First-principles data

## bare (111) face of copper, reaction Ta(NtBu)(NMe2)3 → Ta(NtBu)(NMe2)2* + NMe2* (Ta(NtBu)(NMe2)3 = (tert-butylimido)tris(dimethylamido)tantalum) at a full inhibitor layer of butanethiol (bound by BuSH → C4H9S* + ½ H2; 6.1 per nm²), less one molecule per cell,, at a gas pressure of 10 Pa, in a 1.48 nm² simulation cell
transition-state theory on rev-vdW-DF2//r2SCAN+rVV10 results
remark: not checked against measurements; a surface atom is drawn up, over an unknown barrier; an inhibitor lifts off the surface, over an unknown barrier; an unconfirmed saddle; includes a rearrangement of the surface; the inhibitors move aside, over an unknown barrier; with estimated vibrations
log10 k_fwd (k_fwd in s⁻¹, adsorbed reactant) at 250 °C: -10.4